First-principles data

[r²SCAN molecular dynamics] Si0.5Ge0.5(100)-(2×1), with one H on each dimer atom, then modified (added HF: 2.4 per nm²), recoil ejection of SiF3 from the surface, kick along the outward normal to the group SiF3 as a whole, which has 1 Si-Ge bond to the surface and whose Si lies 1.01 Å below the highest atom, 1.22 nm² cell at 0 K (remark: not checked against measurements): outward kinetic energy left to the SiF3 once it has escaped (estimated after a recoil of 4.088 eV) = 0.15 eV, outward kinetic energy left to the SiF3 once it has escaped (estimated after a recoil of 4.441 eV) = 0.62 eV